Calculated properties

According to PBEsol + Landauer transport, Si at the Σ5 [001] symmetric tilt grain boundary with (310) boundary plane in fcc Ir (interstitial, 1.07 solute atoms per nm²) (remark: the same calculation in r2SCAN missed its lab check on pure metals' clean boundaries; may not be converged) has a solute contribution to the specific grain boundary resistance of -0.030 fΩ m², an area-specific resistance of 0.754 fΩ m², a mean electron reflectance of 60.8 % and a G/A (Landauer) of 0.8065 ×10¹⁵ S/m².
According to LAK + Landauer transport, the Zn-doped Σ3 (111)[11̄0] coherent twin grain boundary of fcc Cu (substituting for Cu, 1.51 solute atoms per nm²) (remark: the same calculation in r2SCAN missed its lab check on pure metals' clean boundaries; the solute hardly binds there; the solute's site lies off the boundary plane; may not be converged) has a solute contribution to the specific grain boundary resistance of -0.0059 fΩ m², an area-specific resistance of 0.0197 fΩ m², a mean electron reflectance of 2.15 % and a G/A (Landauer) of 1.091 ×10¹⁵ S/m².
According to r2SCAN + Landauer transport, S substituting for Si at the (111) twin boundary in MnP-type NiSi (0.88 solute atoms per nm²) (remark: this method missed its lab check on pure metals' clean boundaries; may not be converged) has a solute contribution to the specific grain boundary resistance of 0.010 fΩ m², an area-specific resistance of 1.56 fΩ m², a mean electron reflectance of 48.9 % and a G/A (Landauer) of 0.3131 ×10¹⁵ S/m².
At the PBEsol + Landauer transport level, Ti occupying Si sites at the (131) twin plane in C54 TiSi₂ (1.37 solute atoms per nm², with a the shortest axis and c the longest) (remark: the same calculation in r2SCAN missed its lab check on pure metals' clean boundaries; may not be converged) shows a solute contribution to the specific grain boundary resistance of -0.030 fΩ m², an area-specific resistance of 1.89 fΩ m², a mean electron reflectance of 54.1 % and a G/A (Landauer) of 0.2858 ×10¹⁵ S/m².
According to LDA + Landauer transport, Mn on the Al site at the Σ3 (112)[11̄0] symmetric tilt grain boundary of CsCl-type RuAl (1.15 solute atoms per nm²) (remark: the same calculation in r2SCAN missed its lab check on pure metals' clean boundaries; what a magnetic solute adds depends strongly on the functional; the functionals differ on the solute's moment; may not be converged) has a solute contribution to the specific grain boundary resistance of 0.128 fΩ m², an area-specific resistance of 0.746 fΩ m², a mean electron reflectance of 50.5 % and a G/A (Landauer) of 0.6764 ×10¹⁵ S/m².
According to PBEsol + Landauer transport, the B-decorated (101̄1)[12̄10] symmetric tilt grain boundary in hcp Ru (interstitial, 2.53 solute atoms per nm²) (remark: the same calculation in r2SCAN missed its lab check on pure metals' clean boundaries; may not be converged) has a solute contribution to the specific grain boundary resistance of 0.172 fΩ m², an area-specific resistance of 0.456 fΩ m², a mean electron reflectance of 42.4 % and a G/A (Landauer) of 0.9301 ×10¹⁵ S/m².
At the PBEsol + Landauer transport level, asymmetric coincidence-site-lattice GB in bcc Mo, Σ = 75, 52.2°, (3 4̄ 0)/(2 1̄1 10), with S interstitial (site ranked 31 of 93 from the most stable by a learned potential, 0.67 solute atoms per nm²) (remark: the same calculation in r2SCAN missed its lab check on pure metals' clean boundaries; the solute changed the boundary's structure) shows a solute contribution to the specific grain boundary resistance of 0.093 fΩ m², an area-specific resistance of 0.999 fΩ m², a ⟨R⟩ for electrons impinging from the (3 4̄ 0) grain of 55.2 %, a ⟨R⟩ for electrons impinging from the (2 1̄1 10) grain of 54.5 % and a G/A (Landauer) of 0.5489 ×10¹⁵ S/m².
At the r2SCAN + Landauer transport level, Mo substituting for Co at the Σ11 (113)[11̄0] symmetric tilt grain boundary in fluorite CoSi₂ (2.13 solute atoms per nm²) (remark: this method missed its lab check on pure metals' clean boundaries; may not be converged) shows a solute contribution to the specific grain boundary resistance of -0.080 fΩ m², an area-specific resistance of 1.91 fΩ m², a mean electron reflectance of 60.5 % and a G/A (Landauer) of 0.3169 ×10¹⁵ S/m².
According to PBEsol + Landauer transport, Cl on the Ni site at the Σ3 (112)[11̄0] symmetric tilt grain boundary of CsCl-type NiAl (1.24 solute atoms per nm²) (remark: the same calculation in r2SCAN missed its lab check on pure metals' clean boundaries) has a solute contribution to the specific grain boundary resistance of 0.195 fΩ m², an area-specific resistance of 0.475 fΩ m², a mean electron reflectance of 33.3 % and a G/A (Landauer) of 0.7008 ×10¹⁵ S/m².
At the PBEsol + Landauer transport level, the fcc Rh Σ9 (221)[11̄0] symmetrical tilt grain boundary containing Cu (substituting for Rh, 2.31 solute atoms per nm²) (remark: the same calculation in r2SCAN missed its lab check on pure metals' clean boundaries; may not be converged) shows a solute contribution to the specific grain boundary resistance of 0.083 fΩ m², an area-specific resistance of 0.490 fΩ m², a mean electron reflectance of 52.4 % and a G/A (Landauer) of 1.069 ×10¹⁵ S/m².
At the LAK + Landauer transport level, asymmetric coincidence-site-lattice GB in bcc W, Σ = 75, 52.2°, (3 4̄ 0)/(2 1̄1 10), with O interstitial (site ranked 83 of 117 from the most stable by a learned potential, 0.66 solute atoms per nm²) (remark: the same calculation in r2SCAN missed its lab check on pure metals' clean boundaries) shows a solute contribution to the specific grain boundary resistance of -0.020 fΩ m², an area-specific resistance of 1.99 fΩ m², a ⟨R⟩ for electrons impinging from the (3 4̄ 0) grain of 58.6 %, a ⟨R⟩ for electrons impinging from the (2 1̄1 10) grain of 58.3 % and a G/A (Landauer) of 0.2944 ×10¹⁵ S/m².
According to r2SCAN + Landauer transport, P substituting for Sc at the Σ3 (112)[1-10] symmetric tilt grain boundary in L12 Al3Sc (0.61 solute atoms per nm²) (remark: this method missed its lab check on pure metals' clean boundaries; may not be converged) has a solute contribution to the specific grain boundary resistance of 0.030 fΩ m², an area-specific resistance of 1.81 fΩ m², a mean electron reflectance of 50.5 % and a G/A (Landauer) of 0.2784 ×10¹⁵ S/m².
According to LAK + Landauer transport, θ-CuAl₂ (101)[010] STGB containing Sn substituted for Cu (4.34 solute atoms per nm²) (remark: the same calculation in r2SCAN missed its lab check on pure metals' clean boundaries; a lower structure of the clean boundary exists; the solute changed the boundary's structure; may not be converged) has a solute contribution to the specific grain boundary resistance of 0.378 fΩ m², an area-specific resistance of 1.05 fΩ m², a mean electron reflectance of 50.2 % and a G/A (Landauer) of 0.4762 ×10¹⁵ S/m².